At the ωB97M-V//ωB97X-D3(BJ) level, the gas-phase dissociation InH2Me → InH2 + CH3 (remark: not checked against measurements) shows a BDE at 0 K of 2.75 eV.
At the PBE0-D3(BJ)//ωB97X-D3(BJ) level, the reaction ZnFCl(g) + e⁻ → ZnF⁻(g) + Cl(g) (remark: not checked against measurements) shows a thermochemical threshold E_th(0 K) of 2.43 eV.
At the r2SCAN on r2SCAN+rVV10 geometries level, one Ar atom in a-Si:H with C_H = 10 at.% (simulation cell: H₁₂Si₁₀₈) (remark: not checked against measurements; a learned potential made the glass) shows a permeation energy barrier ΔE_perm (top of the easiest pathway through the glass, with the free gas as zero), median value for 5 cells of 4.42 eV and an overall diffusion barrier along the optimal minimum-energy path (MEP) through the glass, referenced to the lowest-energy site (5-cell median) of 4.42 eV.
According to HSE06-D3(BJ)//r2SCAN+rVV10, the reaction Zr* + 4 F* + 4 Hacac(g) → Zr vacancy + Zr(acac)4(g) + 4 HF(g) at a top Zr atom (originally bonded to 6 F) on β-phase ZrF₄(1̄11) (1.80 nm² cell) (remark: r2SCAN+rVV10 missed its lab check on which materials etch) has a ΔE_rxn per atom removed (overall reaction) of 2.59 eV.
According to ωB97M-V//ωB97X-D3(BJ), the gas-phase dissociation TMDSO⁺ → (CH3)2SiHOSiH(CH2)CH3⁺ (rearranged) + H (parent molecule: 1,1,3,3-tetramethyldisiloxane) (remark: not checked against measurements) has a ΔE_diss(0 K) of 0.36 eV.
At the hybrid DFT (HSE06) level, Cl on O's site in Cu2O in Pn-3m (in its lowest form at each charge) (remark: not checked against measurements) shows a relaxation volume (charge state +1, electron reservoir at the VBM) of 20.1 Å3, a charge-state +1 relaxation volume, Fermi level pinned to the conduction band edge of 24.0 Å3, a dΔE_f/dε for (001) in-plane biaxial strain (positive in tension), q = +1, ε_F = 0 at the VBM of -43 meV/% and a first derivative of the defect formation energy with respect to tensile strain, [110] uniaxial stress, q = +1, Fermi level pinned at the top of the valence band of -15 meV/%.
According to HISS + one-dimensional multiphonon theory with HSE06 coupling, an Ir interstitial defect in Si (net spin 0 μB at charge +1 and 1 μB at charge 0) (remark: the spin is unsure; such values missed their lab check badly, and real capture can be far faster) has a hole-capture cross section of the 0 charge state at 300 K, direct multiphonon process of 2.7e-18 cm².
At the optB88-vdW//rev-vdW-DF2 level, the elementary step CNC(CH₃)NC* + * → CNC(CH₂)NC* + H* on Rh(111) (remark: the same calculation in rev-vdW-DF2 missed its lab check) shows an E_a from the adsorbed reactant of 1.58 eV.